According to HISS, N vacancy close to the Si(001)/Si₄O₅N₂ interface (z = 3.4 Å into a-Si₄O₅N₂ (z = 0 at interface 1), bonding neighbors: 3 Si) (remark: one site in one model; shallow levels aren't counted; the defect moves or rebonds away from this site; includes a wider rearrangement of the stack) has a most stable defect charge state with the Fermi energy at the top of the silicon valence band of 1 e and a stable charge state at the Si CBM of -1 e.
According to ωB97M-V with measured sublimation enthalpies, the overall reaction RuF₅(g) + (5/2) SiH(CH₃)₃(g) → Ru(s) + (5/2) SiF(CH₃)₃(g) + (5/2) HF(g) (remark: this method missed its lab check) has an enthalpy of reaction at 298 K of -9.50 eV.
According to PBEsol ΔSCF on r²SCAN+rVV10 geometries, a C atom (in C3H6O2; bonded to 3 H and C) of reacted EtCOOH (inserted into a surface Si-Si bond) on Si(100)-(2×1) with one OH and one H coadsorbed on each dimer in a non-alternating arrangement along the row (coverage = 0.85/nm2) (remark: not checked against measurements; other products may be lower) has a core-level C 1s binding-energy shift (relative to C bonded to 3 H and C in gaseous EtCOOH) of -1.66 eV.
According to DFT (r2SCAN), a single interstitial Si atom in a-Ti₃₅Al₁₅N₅₀ (geometry-optimized from the largest cavities, site average) (remark: not checked against measurements; a learned potential made the glass) has a heat of solution relative to bulk Si of 0.75 eV.
According to optB88-vdW//rev-vdW-DF2, the Langmuir–Hinshelwood reaction between Al(N(CH₃)₂)3* and IrCl(CO)₃* yielding Al(N(CH₃)₂)3Cl* and Ir(CO)₃* on the Al/Ir-terminated IrAl(110) slab (remark: the same calculation in rev-vdW-DF2 missed its lab check; a much lower path may exist) has an activation barrier from reactants adsorbed at infinite separation of 1.32 eV.
At the hybrid DFT (HSE06) level, H_i in a-In-Ga-O (In:Ga = 3:1) (N = 180 atoms, sample 5, E_F − E_CBM = 0, with respect to ½H₂) (remark: a learned potential made the glass; the activation energy is too high, to judge by measurements) shows an E_f + E_m (lowest formation energy, long-range migration barrier), q = +1 of 0.13 eV.
At the DFT (r2SCAN) level, the complex formed by the vacancy and interstitial hydrogen in germanium (Ge) (at the measured lattice, charge -3, C3v symmetry, local vibrational mode: the 2nd highest of 2, a bend or wag of H across its bond to Ge, 2-fold degenerate) (remark: the cell may be too small; less sure, as it changed much in a smaller cell) shows a Δω_harm (H→D at the defect) of -118.4 cm^-1 and a H/D wavenumber ratio in the harmonic approximation on deuteration of the defect of 1.358.
At the DFT (PBEsol) level, C diffusion along the coincidence interface of Rh(111) with Si-terminated 3C-SiC(111) (matched at 4:3 surface cells, rotated by 30°, SiC strained by 0.7% and 0.7%) (remark: the same calculation in r2SCAN missed its lab check; an idealized interface) shows an E_a along [1̄01], with any defect formation energy included of 1.59 eV, an E_a along [12̄1], with any defect formation energy included of 1.59 eV, a change in diffusion activation energy from bulk to boundary (direction of lowest activation energy) of -0.23 eV and a segregation-corrected activation energy difference, Q_gb + E_seg − Q_bulk (easiest direction) of -0.58 eV.
At the HSE06-D3(BJ)//r²SCAN+rVV10 level, bis(2,4-dimethylpentadienyl)ruthenium adsorbed on a full inhibitor layer of (dimethylamino)trimethylsilane (bound by SiMe3(NMe2) + H* → SiC3H9* + C2H7N; 2.8 per nm²) on a-SiO₂ slab with 4.1 surface OH per nm² (A = 1.45 nm² per cell) (remark: not checked against measurements; one patch of a glass that a learned potential made; the slab has a lower form) shows an adsorption energy for molecular (undissociated) adsorption, negative if favourable of -0.65 eV.
According to RPBE on r²SCAN+rVV10 geometries, a shorted capacitor of polar (Pca21) Hf0.5Zr0.5O2 (001) between Mo(110) electrodes (8 cation planes thick, ordered alloy, bcc Mo strained to fit the film, abrupt single-domain model, polarization counted from cubic fluorite, with 1/2 O removed and 1/2 F added for each outermost cation at its top interface, polarized toward the top interface) (remark: the same calculation in HSE06 missed its lab check) has an electron Schottky barrier height with polarization pointing away from the interface of 1.47 eV, an electron Schottky barrier height with polarization pointing toward the interface of 1.34 eV, a Φ_p (P pointing away from the interface) of 2.68 eV and a p-type Schottky barrier with polarisation pointing towards the interface of 2.82 eV.
At the DFT (PBEsol) level, CaHfO₃ in its perovskite form (epitaxial (001) film, -1% in-plane biaxial strain, P21/m symmetry) (remark: not checked against measurements) shows a deformation energy vs. the unstressed lattice of 13.3 meV per formula unit and a mean of the two in-plane principal stresses (tension taken as positive) of -3.5 GPa.
According to RPBE on rescaled rev-vdW-DF2 geometries, Ta in place of one Ti atom 1.0 Å below the Si-terminated C54-TiSi2(111) surface (axes a < b < c) (remark: the same calculation in rev-vdW-DF2 missed its lab check on pure metals; the clean surface is partly reconstructed) has a substitution energy of Ta for Ti relative to bulk Ta and bulk Ti of 0.41 eV and a segregation energy relative to the equivalent site 4.7 Å below the surface (negative if this site is favored) of 0.17 eV.
According to HISS, Sb on Si's site in beta-Si3N4 (space group P63/m) (net spin 1 μB at charge 0 and 0 μB at charge -1, in a metastable form at charge -1) (remark: one charge is never the lowest (negative U)) has a generalized coordinate change ΔQ, charge states 0/-1 of 2.48 amu^½ Å and a largest shift in atomic position between the relaxed 0 and -1 charge states of 0.28 Å.
According to harmonic transition-state theory on optB88-vdW//rev-vdW-DF2, the reaction Ni(cyclo[C(CHCH3)CHCHCHCH])(EtCp)* → Ni(EtCp)* + cyclo[C(CHCH3)CHCHCHCH]* on Ni/Si-terminated NiSi(111) (remark: the same calculation in rev-vdW-DF2 missed its lab check on barriers; the barrier may be far too high, as the path may not begin at the reactant's lowest pose) has a log10 of the rate constant of the forward reaction in s⁻¹ at 200 °C of 10.8, a log10 of the rate constant of the forward reaction in s⁻¹ at 300 °C of 11.5, a log10 of the rate constant of the forward reaction in s⁻¹ at 400 °C of 11.9 and a log₁₀(k_−1/s⁻¹), reverse step, per site with θ = 1 for each reacting adsorbate, T = 300 °C of 0.3.
At the optB88-vdW//rev-vdW-DF2 level, Mo((CH3)3CN)2(N(CH3)2)2 adsorbed on Mo(110) (remark: the same calculation in rev-vdW-DF2 missed its lab check on binding energies) shows an adsorption free energy in the harmonic approximation at 200 °C and 10 Pa of -2.84 eV, an adsorption free energy in the harmonic approximation at 300 °C and 10 Pa of -2.43 eV and an adsorption free energy in the harmonic approximation at 400 °C and 10 Pa of -2.03 eV.
At the r²SCAN on r²SCAN+rVV10 geometries level, one HF molecule in sp²-bonded amorphous BN (most favorable site in one cell, center to nearest glass atom 2.79 Å before insertion, shortest contact after insertion 1.75 Å for H–N) (remark: not checked against measurements; the glass is a bond-switching model; for the intact gas, which may also react with the glass) shows an incorporation energy relative to the isolated gas species (negative if bound) of -0.50 eV.